DFT results

1. Sr12BiTa7O32 (space group P1): Slack's formula on r2SCAN's elastic constants lattice thermal conductivity at 300 K from the Slack model 1.1 W/(m·K)
2. Sc4Zr9S24 (space group C2/m, No. 12): Slack's formula on r2SCAN+rVV10's elastic constants lattice thermal conductivity at 300 K from the Slack model 1.5 W/(m·K)